Task: estimate the DFT-PBEsol result for InAu3 (Pmm2).
Answer: resistivity at 300 K 10.3 μΩ cm

Q: What does optPBE-vdW give for ZnCdGe2Sb4 (I-4)?
A: The energy of formation is 0.01 eV per atom.

Task: estimate the DFT-PBEsol result for AgPd3 (Cmmm).
Answer: density of states within about 0.2 eV of the Fermi level 1.142 states/eV per atom, mean Fermi velocity 3.310 10⁵ m/s, Drude plasma energy (mean over directions) 6.395 eV and resistivity times mean free path, ρλ (mean over directions) 6.374 10⁻¹⁶ Ω m²

Q: What does DFT (r2SCAN) give for Pt2Cu5Ni (I4/mmm) (-1% biaxial strain in the (100) plane)?
A: The lowest optical phonon at the zone centre (negative if imaginary) is 66.74 cm⁻¹.

Q: What does r2SCAN-L give for B2 AlY?
A: The volume is 23.0 Å³ per atom.

Task: estimate the hybrid DFT (HSE06) result for TiCu3Al4 (P4/mmm) (remark: without LO-TO splitting).
Answer: top optical phonon 337 cm⁻¹

Q: What does hybrid DFT (HSE06) give for Mn2La2O3Te2 (Immm)?
A: The volume is 20.1 Å³ per atom.

Task: estimate the DFT-PBEsol result for Pb2CsRbAs2 (C2/m) (remark: doubtful: it relaxed to a cell whose proportions differ from the given one's by over 8%).
Answer: elastic constant C33 33.60 GPa, elastic constant C44 16.29 GPa, Poisson's ratio (Hill average) 0.281, longitudinal speed of sound in a polycrystal 2.621 km/s, transverse speed of sound in a polycrystal 1.447 km/s and elastic Debye temperature 146.3 K

Task: estimate the DFT (r2SCAN) result for Ca2Sr2Rb3CsAs4 (Fmm2) (external pressure of 1.5 GPa) (remark: without LO-TO splitting).
Answer: top optical phonon 218 cm⁻¹

Task: estimate the DFT (r2SCAN) result for GaAgMgSe3 (Cm).
Answer: energy of formation -0.82 eV per atom

Q: What does hybrid DFT (HSE06) give for Cu2LuLaO2Te2 (P4mm)?
A: The elastic constant C13 is 49.61 GPa, the elastic constant C33 is 97.30 GPa, the elastic constant C44 is 13.27 GPa and the Poisson's ratio (Hill average) is 0.342.

Task: estimate the SevenNet-l3i5 (machine-learned potential) result for Cu4PtCoSc6 (C2/m).
Answer: bulk modulus 104 GPa

Q: What does DFT-PBEsol give for PtIrScMg (F-43m)?
A: The bulk modulus is 158 GPa.

Task: estimate the hybrid DFT (HSE06) result for RhMn3 (Pm-3m).
Answer: volume 11.1 Å³ per atom

Q: What does vdW-DF3-opt1 give for 9R-BaRuO3 (R-3m) (-3.6% uniaxial strain along [11-20]) (remark: doubtful: the average over energy may be far from the value at the Fermi level itself, and can even change the other way)?
A: The density of states within about 0.4 eV of the Fermi level is 0.587 states/eV per atom.

Q: What does HISS give for Ge2SSeTe2 (P3m1)?
A: The theoretical band gap is 0.00 eV.

Q: What does DFT (LDA) give for Ag2ZnPt (P-6m2) (at the lattice parameters of PtAuAg2)?
A: The density of states within about 0.2 eV of the Fermi level is 0.362 states/eV per atom.

Q: What does DFT (r2SCAN) give for HgCd2SeTe2 (Imm2)?
A: The mean electron mass is 0.04 electron masses.

Task: estimate the DFT (LDA) result for nickel monosilicide (P4/nmm) (at the lattice parameters of PdSi).
Answer: density of states within about 0.2 eV of the Fermi level 0.383 states/eV per atom and mean Fermi velocity 5.167 10⁵ m/s

Q: What does DFT (r2SCAN) give for In4Na2ICl5 (C2/m)?
A: The mean electronic relative permittivity is 4.849 and the long-wavelength refractive index (mean over directions) is 2.202.

Task: estimate the rVV10 result for BiGaSeTe2 (R-3m) (remark: without LO-TO splitting).
Answer: top optical phonon 163 cm⁻¹

Q: What does hybrid DFT (HSE06) give for TiCuGa2 (P4/mmm)?
A: The theoretical band gap is 0.00 eV.

Task: estimate the hybrid DFT (HSE06) result for InAuZr (P63mc).
Answer: density of states within about 0.2 eV of the Fermi level 0.218 states/eV per atom, shear modulus (Hill average) 56.57 GPa, Young's modulus (Hill average) 144.6 GPa, elastic constant C11 213.6 GPa, elastic constant C12 102.0 GPa and elastic constant C13 65.47 GPa

Q: What does DFT-PBEsol give for ZnCdMg2O4 (Cm) (remark: without LO-TO splitting)?
A: The top optical phonon is 557 cm⁻¹.

Q: What does DFT-PBEsol give for SrBa3AsSe2I (Pm)?
A: The energy of formation is -1.76 eV per atom.

Task: estimate the DFT (r2SCAN) result for barium azide (Fddd) (remark: doubtful: two programs disagree under PBEsol).
Answer: lattice constant c 12.47 Å

Task: estimate the BEEF-vdW result for Au2KPSe4 (I222).
Answer: energy of formation -0.37 eV per atom

Task: estimate the PBEsol+SOC result for KBaTa2O6 (Fm-3m).
Answer: density of states within about 0.2 eV of the Fermi level 0.162 states/eV per atom

Q: What does DFT-PBEsol give for Al5InN6 (P31m)?
A: The shear modulus (Hill average) is 106.4 GPa, the Young's modulus (Hill average) is 269.1 GPa, the elastic constant C11 is 345.6 GPa, the elastic constant C12 is 129.1 GPa and the elastic constant C13 is 103.9 GPa.

Q: What does PET-OMat-S (machine-learned potential) give for VLa2ZnO6 (R-3)?
A: The volume is 12.5 Å³ per atom.

Task: estimate the DFT (r2SCAN) result for NaCs5H4F2 (Cmmm).
Answer: volume 28.4 Å³ per atom

Task: estimate the DFT-PBEsol result for AlRaO6I (P312).
Answer: energy of formation -1.86 eV per atom